First-principles data

the second transition state in the aqueous oxidation of the Si-Si bond of SiH-Si under the dimer of a nine-atom cage cut from Si(100) and capped with H (a cluster model of silicon) by peracetic acid, 3 further explicit waters, etchant at 1 mol/L, multistep oxidation; at this point: Si-O forms, Si-Si breaks and O-O breaks | ωB97M-V/SMD//B3LYP-D4 | Wiberg bond index of the Si–Si bond to the leaving group 0.76 | IAO net charge q(Si) of the central atom 0.01 e | IAO partial charge of the leaving silicon atom 0.57 e | Wiberg bond index (WBI) for the incipient Si–O bond 0.14
first transition state for oxidising the Si-Si bond of the cluster SiF3-SiH3 (modelling silicon) with H2SO5 in water, 3 further explicit waters, etchant at 1 mol/L, its parts already together, multistep oxidation; at this point: Si-O forms and H transfer | ωB97M-V/SMD//B3LYP-D4 | Wiberg bond index of the Si–Si bond to the leaving group 0.89 | IAO net charge q(Si) of the central atom 1.64 e | IAO partial charge of the leaving silicon atom 0.32 e | Wiberg bond index (WBI) for the incipient Si–O bond 0.38
second transition state in the aqueous oxidation of the Si-Si bond of SiH(OH)-Si on an edge of a ten-atom cage cut from silicon and capped with H, as on a (100) face (a cluster model of silicon) by H2SO5, 3 further explicit waters, etchant at 1 mol/L, its parts already together, multistep oxidation; at this point: Si-O forms, Si-Si breaks, O-O breaks and H transfer | ωB97M-V/SMD//B3LYP-D4 | Wiberg bond index of the Si–Si bond to the leaving group 0.80 | IAO net charge q(Si) of the central atom 0.92 e | IAO partial charge of the leaving silicon atom -0.01 e
first transition state in the aqueous cleavage of the Si-Si bond of SiH(SiH3)(OH)-SiH3 (a cluster model of silicon) by HF with H3O⁺, 3 further explicit waters, etchant at 1 mol/L, its parts already together, associative path; at this point: Si-F forms and H transfer | ωB97M-V/SMD//B3LYP-D4 | Wiberg bond index of the Si–Si bond to the leaving group 0.87 | IAO net charge q(Si) of the central atom 0.81 e | IAO partial charge of the leaving silicon atom 0.23 e | Wiberg bond index (WBI) for the incipient Si–F bond 0.24
intermediate along the aqueous H2O2 oxidation pathway of the Si–Si bond in the silicon model cluster SiH2(SiH3)-SiH3, 4 further explicit waters, etchant at 1 mol/L, multistep oxidation; at this point: with the bond whole | ωB97M-V/SMD//B3LYP-D4 | Wiberg bond index of the Si–Si bond to the leaving group 0.94 | IAO net charge q(Si) of the central atom 0.15 e | IAO partial charge of the leaving silicon atom 0.51 e
first transition state in the aqueous oxidation of the Si-Si bond of SiH(OH)-SiH2 in the ring SiH(OH)(SiH2)3 (a cluster model of amorphous silicon) by H2O2, 3 further explicit waters, etchant at 1 mol/L, multistep oxidation; at this point: Si-O forms and H transfer | ωB97M-V/SMD//B3LYP-D4 | Wiberg bond index of the Si–Si bond to the leaving group 0.90 | IAO net charge q(Si) of the central atom 0.81 e | IAO partial charge of the leaving silicon atom 0.13 e | Wiberg bond index (WBI) for the incipient Si–O bond 0.35
transition state in the aqueous oxidation of the Si-Si bond of SiH(SiH3)(OH)-SiH3 (a cluster model of silicon) by H2O2 with HF, 3 further explicit waters, etchant at 1 mol/L, its parts already together, one-step oxidation; at this point: 2 Si-O bonds form, Si-Si breaks, O-O breaks and 3 H transfers | ωB97M-V/SMD//B3LYP-D4 | Wiberg bond index of the Si–Si bond to the leaving group 0.72 | IAO net charge q(Si) of the central atom 0.84 e | IAO partial charge of the leaving silicon atom 0.26 e | Wiberg bond index (WBI) for the incipient Si–O bond 0.55
second transition state in the aqueous cleavage of the Si-Si bond of Si(OH)2-Si on an edge of a ten-atom cage cut from silicon and capped with H, as on a (100) face (a cluster model of silicon) by water (helped by NH3), 3 further explicit waters, etchant at 1 mol/L, associative path; at this point: Si-Si breaks | ωB97M-V/SMD//B3LYP-D4 | Wiberg bond index of the Si–Si bond to the leaving group 0.56 | IAO net charge q(Si) of the central atom 1.34 e | IAO partial charge of the leaving silicon atom -0.23 e
first transition state in the aqueous oxidation of the Si-Si bond of SiF3-SiH3 (a cluster model of silicon) by H2O2 with HCl, 3 further explicit waters, etchant at 1 mol/L, its parts already together, multistep oxidation; at this point: Si-O forms and H transfer | ωB97M-V/SMD//B3LYP-D4 | Wiberg bond index of the Si–Si bond to the leaving group 0.91 | IAO net charge q(Si) of the central atom 1.64 e | IAO partial charge of the leaving silicon atom 0.32 e | Wiberg bond index (WBI) for the incipient Si–O bond 0.37